Calculated properties

compound & method & remark & result & measured \\
\hline
orthorhombic Ir$_{2}$Si(001) deposited on cubic CaF$_{2}$(110) & r2SCAN+rVV10 & this method failed a lab check: work of separation & work of separation 0.95 J/m² & - \\
F-43m BAs(110) on P213 OsSi(110) & r2SCAN+rVV10 & - & work of separation 2.50 J/m²; shortest distance across 1.99 Å; interface dipole -0.78 eV & - \\
cubic Cu$_{3}$Au(100) deposited on orthorhombic InGaN$_{2}$(010) [wurtzite (10-10)] & r2SCAN+rVV10 & this method failed a lab check: work of separation & work of separation 2.37 J/m² & - \\
cubic BeS(111)B deposited on monoclinic V$_{2}$O$_{5}$(001) & r2SCAN+rVV10 & - & work of separation 0.59 J/m²; shortest distance across 1.55 Å; interface dipole -0.76 eV & - \\
trigonal Te(10$\bar{1}$0) deposited on orthorhombic PbO(100) & r2SCAN+rVV10 & - & work of separation 0.30 J/m²; shortest distance across 3.62 Å; interface dipole 0.24 eV & - \\
ZrO$_{2}$(111) (baddeleyite structure) with a Ni(001) overlayer & r2SCAN+rVV10 & this method failed a lab check: a work of adhesion's change between two substrates & work of separation 1.65 J/m²; work of adhesion (at most twice the metal's surface energy) 1.65 J/m²; contact angle 116 degrees & Ni on ZrO2: work of adhesion = 0.9 J/m² (liquid metal) \\
tetragonal HfH$_{2}$(101) deposited on cubic CeO$_{2}$(111) & r2SCAN+rVV10 & this method failed a lab check: work of separation & work of separation 1.93 J/m² & - \\
Ti-ended Ti$_{5}$Si$_{3}$(0001) (Mn5Si3 type) with a TiN(001) overlayer & r2SCAN+rVV10 & - & work of separation 1.92 J/m²; work of adhesion (at most twice the metal's surface energy) 1.92 J/m²; contact angle 86 degrees; spacing 2.00 Å & - \\
cubic BAs(111)B deposited on orthorhombic PdF$_{4}$(110) & r2SCAN+rVV10 & - & work of separation 4.61 J/m²; shortest distance across 1.29 Å; interface dipole -3.93 eV & - \\
orthorhombic Ru$_{5}$Si$_{3}$(010) deposited on orthorhombic Sc$_{2}$Se$_{3}$(001) & r2SCAN+rVV10 & this method failed a lab check: work of separation & work of separation 2.26 J/m² & - \\
cubic LaPd$_{3}$(100) deposited on cubic ScSb(100) & r2SCAN+rVV10 & - & work of separation 3.02 J/m²; shortest distance across 2.78 Å; contact potential 0.55 eV & - \\
Fm-3m Co(110) on Fd-3m Mg2GeO4(110) & r2SCAN+rVV10 & this method failed a lab check: work of separation & work of separation 2.40 J/m² & - \\
Pm-3m FeCo(110) on P63/mmc VP(10-10) & r2SCAN+rVV10 & - & work of separation 3.76 J/m²; shortest distance across 2.11 Å; contact potential 0.05 eV & - \\
CoSi(110) (FeSi type) with a Cu$_{3}$Au(111) overlayer & r2SCAN+rVV10 & - & work of separation 2.76 J/m²; work of adhesion (at most twice the metal's surface energy) 2.76 J/m²; spacing 1.61 Å & - \\
cubic CdSe(110) deposited on cubic InAs(110), lattice match 2 & r2SCAN+rVV10 & - & work of separation 0.47 J/m²; shortest distance across 2.45 Å; interface dipole 0.14 eV & - \\
zircon-type HfSiO$_{4}$(110) deposited on cubic BN(110) & r2SCAN+rVV10 & - & work of separation 1.71 J/m²; shortest distance across 1.49 Å; interface dipole -1.16 eV & - \\